Simulation summary

Task: estimate the r²SCAN result for Co substituting for Ni at the Σ3 (112)[1-10] symmetric tilt grain boundary in CsCl-type NiAl (substituting for Ni 1.3 Å from the boundary plane, one solute atom per 0.80 nm²) (remark: not checked against measurements).
Answer: E_seg relative to a substitutional site in bulk NiAl (negative if bound) 0.06 eV